First-principles data

Task: estimate the r2SCAN+rVV10 result for Mn6SSe2Te3 (Pm) (remark: not the ground state).
Answer: ΔE_f -0.71 eV atom⁻¹

Task: estimate the r2SCAN meta-GGA result for Al2BAs3 (P3m1) (-1% strain applied along the [0001] axis).
Answer: length of lattice vector a 3.822 angstrom, unit-cell edge length c 9.385 angstrom, calculated density 4.049 g/cm3, average nearest-neighbor distance ⟨d_NN⟩ 2.265 angstrom, minimum distance from B to its nearest neighbors 2.068 angstrom and maximum distance from B to its first-shell neighbors 2.299 angstrom

Task: estimate the HSE06 hybrid DFT result for SrCu2Ge (R-3m) (same cell size and shape as SrCu2Sn).
Answer: density of states within about 0.2 eV of the Fermi energy 0.209 states/eV per atom and ⟨v_F⟩ 7.659 10⁵ m/s

Task: estimate the DFT (PBEsol) result for Ca5Se4Te (Immm) (remark: without LO-TO splitting).
Answer: top zone-centre optical mode 239 1/cm